First-principles data

Q: What does LAK on r2SCAN geometries give for an O atom (bonded to 2 In and 2 Zn at 1.99 to 2.12 Å) in amorphous InGaZnO4 (cooled at 270 K/ps) (defect-free, quenched sample 6) (remark: such values missed their lab check; a learned potential made the glass; the sign means little, as η is near 1)?
A: The ¹⁷O NMR quadrupolar coupling parameter C_Q is -2.47 MHz.